Ba2TiSnO6 (Fm-3m, cubic) by DFT-PBEsol -> formation energy per atom -2.7 eV atom⁻¹